Task: estimate the rev-vdW-DF2 result for defect chalcopyrite CdAl2S4 in I-4 (+2% (110) biaxial strain, out-of-plane dimension fixed).
Answer: energy relative to the unstrained cell 5.595 meV/atom and mean in-plane stress, positive in tension 1.919 GPa

Task: estimate the PET-OMat-S (machine-learned potential) result for ScOs2 in P63/mmc (+0.5% uniaxial strain along [1-100]).
Answer: energy relative to the unstrained cell 0.216 meV/atom and uniaxial stress, positive in tension 0.810 GPa

Q: What does optB88-vdW give for PtPdCo2Si4 in Pm (-1% uniaxial strain along [010]) (remark: doubtful: it includes the strain energy of another functional's geometry)?
A: The energy relative to the unstrained cell is 1.250 meV/atom.

Q: What does DFT (LDA) give for SiGe in Cm (+3% uniaxial strain along [100], other dimensions held)?
A: The energy relative to the unstrained cell is 9.369 meV/atom and the uniaxial stress, positive in tension is 4.752 GPa.